DFT results

PBEsol gives the band of the Ir-O stretch of O bonded to Ir and Ru (2 modes per cell) at the reacting site after the step RuO4 → RuO3* + O* on bare Ir(111) surface (1.0 nm² cell) (remark: not checked against measurements; the product may have lower forms) an IR intensity per cell with the field normal to the surface of 2.4 km/mol. r²SCAN predicts that BAs in F-43m, cubic (under a constant hydrostatic tension of 2 GPa, in tension along [111], other stresses relaxed, stress and strain counted from the hydrostatic state) has a dilatation at 1% applied strain in tension of 0.8 %, a dilatation at 2.5% applied strain in tension of 2.1 %, a dilatation at 5% applied strain in tension of 4.3 %, a dilatation at 7.5% applied strain in tension of 6.6 %, a dilatation at 10% applied strain in tension of 9.0 % and a dilatation at 12.5% applied strain in tension of 11.3 %.